Simulation summary

r2SCAN+rVV10 predicts that orthorhombic NdSeCl in #62 has a hole mass (along c) of 0.24 m_e and a hole mass (along b) of 0.62 m_e.

r2SCAN gives trigonal K$_{2}$Ga$_{4}$O$_{7}$ in #162 a hole mass (in the ab plane) of 2.1 m_e and a hole mass (along c) of 6.8 m_e.

r2SCAN gives orthorhombic Cs$_{4}$Mg$_{3}$F$_{10}$ in #64 a hole mass (along a) of 2.4 m_e.

r2SCAN+rVV10 predicts that monoclinic Cs$_{2}$RbUBr$_{8}$ in #10 has a hole mass (normal to the ab plane) of 2.0 m_e and a hole mass (along a) of 10 m_e.

r2SCAN+rVV10 gives Bi2ScS4Br in C2/m a hole mass (at 13° from the normal to the bc plane) of 0.68 m_e, a hole mass (along b) of 0.70 m_e and a hole mass (at 13° from c) of 1.7 m_e.

r2SCAN+rVV10 gives orthorhombic BaYCuTeS$_{2}$ in #63 a hole mass (along a) of 0.24 m_e, a hole mass (along c) of 0.97 m_e and a hole mass (along b) of 7.5 m_e.

r2SCAN+rVV10 predicts that orthorhombic HgO has a hole mass (along b) of 0.68 m_e, a hole mass (along a) of 1.4 m_e and a hole mass (along c) of 5.7 m_e.

r2SCAN predicts that monoclinic Gd$_{2}$Si$_{2}$O$_{7}$ in #14 has a hole mass (at 20° from a) of 3.1 m_e, a hole mass (at 20° from the normal to the ab plane) of 7.9 m_e and a hole mass (along b) of 11 m_e.

r2SCAN predicts that monoclinic LiAmW$_{2}$O$_{8}$ in #13 has a hole mass (at 20° from [101]) of 9.7 m_e and a hole mass (along b) of 12 m_e.

r2SCAN gives orthorhombic BiCu$_{2}$O$_{2}$(PO$_{4}$) in #62 a hole mass (along c) of 4.3 m_e, a hole mass (along b) of 5.3 m_e and a hole mass (along a) of 15 m_e.

r2SCAN gives ZnSc2S4 in Pnma a hole mass (along a) of 0.48 m_e, a hole mass (along b) of 0.60 m_e and a hole mass (along c) of 1.0 m_e.

r2SCAN gives CaYAgSe3 in P21/m a hole mass (along b) of 0.31 m_e, a hole mass (at 6° from the normal to the bc plane) of 2.4 m_e and a hole mass (at 6° from c) of 19 m_e.

r2SCAN gives monoclinic Na$_{3}$LaU$_{2}$N$_{6}$ in #12 a hole mass (at 18° from the normal to the bc plane) of 0.64 m_e, a hole mass (along b) of 3.2 m_e and a hole mass (at 18° from c) of 5.6 m_e.

r2SCAN+rVV10 gives triclinic C$_{18}$H$_{16}$Cl$_{2}$N$_{4}$O$_{2}$S$_{2}$ in #2 a hole mass (at 9° from [110]) of 3.7 m_e and a hole mass (at 12° from [1−10]) of 7.8 m_e.

r2SCAN+rVV10 gives Cs4HgP2S8 in P-1 a hole mass (at 11° from [110]) of 1.7 m_e, a hole mass (at 10° from [1−10]) of 2.7 m_e and a hole mass (at 7° from c) of 5.9 m_e.

r2SCAN+U+rVV10 predicts that orthorhombic LiTl$_{2}$MnCl$_{5}$ in #36 has a hole mass (along c) of 1.1 m_e, a hole mass (along a) of 1.1 m_e and a hole mass (along b) of 8.4 m_e.